First-principles data

Crystal, Space group, Case, Method, Relative enthalpy ΔH vs. the R32 polymorph [meV per atom]
ilmenite-type MgSnO3, R-3, at 5 GPa, r2SCAN+D3(BJ)-ATM+SOC, -11.74